Task: estimate the one-shot HSE06 on r²SCAN+rVV10 orbitals and geometries result for a freestanding (100) film of orthorhombic TiO2 (brookite, space group Pbca) with a thickness of 6 cation layers (indices for (a, b, c) = (9.2, 5.4, 5.1) Å, 1 HCl(ads) per 28 Å² on each side) (remark: this method missed its lab check; sensitive to the arrangement of H; the k-mesh can miss a band edge).
Answer: ionisation energy (from the bulk band edge, mean of both faces) 9.18 eV

Task: estimate the scalar-relativistic r²SCAN result for a pair of neutral Rb and Tc atoms in vacuum (lowest potential curve found, separated-atom asymptote set to zero) (remark: not checked against measurements; r2SCAN's free Tc atom has a configuration that isn't the lowest in CCSD(T)).
Answer: interaction energy (1.6 Å apart) 14.88 eV, interaction energy (1.8 Å apart) 6.104 eV, interaction energy (2 Å apart) 2.683 eV, interaction energy (2.2 Å apart) 1.171 eV, interaction energy (2.4 Å apart) 0.354 eV and interaction energy (2.6 Å apart) -0.183 eV

Task: estimate the HSE06 ΔSCF on r²SCAN+rVV10 geometries result for an O atom (in a molecule with no bond to the surface; bonded to H and C; donating an H bond to O) of intact adsorbed CF3COOH on amorphous Al2O3 surface with OH at an areal density of 7.2 nm⁻² (adsorption density 0.90 nm⁻²) (remark: not checked against measurements; one small patch, and a learned potential made the glass; the surface is metastable, as it has a lower form; at best metastable, as a reacted form is lower).
Answer: core-level O 1s binding-energy shift (relative to O bonded to H and C in gaseous CF3COOH) -2.87 eV

Task: estimate the PBEsol ΔSCF on r²SCAN+rVV10 geometries result for an F atom (in C4F5; bonded to C; F-C 1.36 Å; one of 4 alike) of reacted octafluorocyclobutane (split into F (on Ti), C4F5 (on Ti) and 2 × F (on Si and Ti)) on clean C54-TiSi2(001) slab (adsorption density 0.64 nm⁻²) (remark: its lab check passed, but had no case like this; the thin slab distorts; the surface is metastable, as it has a lower form; other products may be lower).
Answer: core-level F 1s binding energy (from the Fermi level, calibrated to one measured line) 686.61 eV

Q: What does DD-RSH-CAM give for interstitial Al in B-Ta2O5 in C2/c (remark: a lower state may be missing; this method missed its lab check on levels)?
A: The zero phonon line (hole capture at charge +2) is 4.84 eV, the relaxation energy (hole capture at charge +2) is 1.04 eV, the mean phonon energy (hole capture at charge +2) is 87 meV, the lower bound on the Huang Rhys factor (hole capture at charge +2) is 12.0, the classical barrier to nonradiative capture (hole capture at charge +2) is 3.48 eV and the emission peak if radiative (hole capture at charge +2) is 3.80 eV.

Task: estimate the r²SCAN + Boltzmann transport with a constant mean free path result for rhombohedral Ir3 La1 in #166 (r²SCAN geometry) (remark: this method missed its lab check).
Answer: ordinary weak-field Hall coefficient at 295 K (negative if electron-like) (field along a) 1.31 ×10⁻¹⁰ m³/C, ordinary weak-field Hall coefficient at 295 K (negative if electron-like) (field along c) 2.25 ×10⁻¹⁰ m³/C and ordinary weak-field Hall coefficient at 295 K (negative if electron-like) (averaged over directions) 1.62 ×10⁻¹⁰ m³/C

Task: estimate the HSE06 + transition-state theory with a kT/h prefactor result for an N dangling bond (backed by three Ga) near the interface of Si3N4 on the polar faces of GaN (0.8 Å into the GaN from interface 2, the N face, (000-1), of GaN against Si3N4, total charge 0, reaction: N• + H2 → N-H + H) (remark: one path at one site in one model; the released atom ends up bonded, not free; the reactants have a lower arrangement; not checked against measurements).
Answer: log10 of the zero-point-corrected forward rate per second (at 125 °C) 10.9 and log10 of the zero-point-corrected forward rate per second (at 400 °C) 12.0

Q: What does optB88-vdW//rev-vdW-DF2 give for CH3NCH2 adsorbed on Al/Sc-terminated Al3Sc(111) (remark: the same calculation in rev-vdW-DF2 missed its lab check on binding energies)?
A: The harmonic free energy of adsorption at 10 Pa (200 °C) is -0.73 eV, the harmonic free energy of adsorption at 10 Pa (300 °C) is -0.46 eV and the harmonic free energy of adsorption at 10 Pa (400 °C) is -0.20 eV.

Task: estimate the ωB97M-V//PBE0-D3(BJ) result for the gas-phase reaction SnHEt3 → SnHEt2 + Et.
Answer: bond dissociation enthalpy at 298 K 269.4 kJ/mol, Gibbs energy of reaction at 298 K and 1 bar 213 kJ/mol, Gibbs energy of reaction at 500 K and 1 bar 172 kJ/mol and Gibbs energy of reaction at 700 K and 1 bar 132 kJ/mol

Q: What does RPBE//rev-vdW-DF2 give for the (010) surface plane of orthorhombic NiSi (nickel monosilicide) in #62 (axes: 5.2 × 3.4 × 5.6 Å) (remark: not checked against measurements)?
A: The surface energy is 1.66 J/m2.

Q: What does transition-state theory on r²SCAN+rVV10 give for the reaction O-H* + Ru(tmm)(CO)3 → O-Ru(CO)3(tmm·H)* (Ru(tmm)(CO)3 = tricarbonyl(trimethylenemethane)ruthenium) at a full inhibitor layer of acetylacetone (enol) (bound by Hacac + OH* → C5H7O2* + H2O; 2.8 per nm²) on wurtzite CoO(0001) with 5.7 bridging OH per nm² (a model of native cobalt oxide) (in-plane cell area 1.40 nm², pressure of the gas 10 Pa) (remark: not checked against measurements; from a constrained structure, not a true saddle; other bonds change too; with estimated vibrations)?
A: The log10 of the net rate per site in s⁻¹, ignoring competing reactions (150 °C) is -22.2, the log10 of the net rate per site in s⁻¹, ignoring competing reactions (250 °C) is -18.1 and the log10 of the net rate per site in s⁻¹, ignoring competing reactions (350 °C) is -15.3.

Q: What does B2GP-PLYP-D3(BJ)//ωB97X-D3(BJ) give for the gas-phase electron-impact dissociative ionization HfCl3I + e⁻ → Cl⁺ + HfCl2I + 2e⁻ (remark: not checked against measurements)?
A: The thermochemical threshold energy at 0 K is 18.15 eV.

Task: estimate the rev-vdW-DF2 result for the reaction C2H2* + O* → CHC* + OH* on Cu(111) (remark: not checked against measurements).
Answer: reaction energy (each species adsorbed separately) 0.07 eV

Q: What does ωB97M-V//ωB97X-D3(BJ) give for the gas-phase ion-pair formation e⁻ + PhCN → Ph⁺ + CN⁻ + e⁻ (parent molecule: benzonitrile) (remark: not checked against measurements)?
A: The thermochemical threshold energy at 0 K is 9.92 eV.

Q: What does RPBE give for Cl trapped at a vacancy in Ni in Fm-3m (ferromagnetic, Cl next to 12 Ni, including the vacancy's formation, Cl taken from HCl with release of H2) (remark: not checked against measurements)?
A: The solution energy (without zero-point energy) is 3.44 eV and the solution energy (with zero-point energy) is 3.41 eV.

Task: estimate the optB88-vdW//rev-vdW-DF2 result for the reaction Ta(N(CH3)2)2* → Ta(CH3NCH2)(N(CH3)2)* + H* on N-terminated ε-TaN(10-11) (remark: this method puts whole depositions too far uphill).
Answer: reaction energy (each species adsorbed separately) -0.97 eV